Calculated properties

| Crystal | Space group | Case | Functional | Volume [Å³ per atom] |
|---|---|---|---|---|
| monoclinic Nb2O10TaV | Pm | -1.5% uniaxial strain along [100] | DFT-PBEsol | 13.2 |